{"formula": "Ba₂LaCu₂BiO₇", "sg": "Pmm2", "xc": "GGA-PBEsol", "volume per atom [A^3/atom]": 14.8}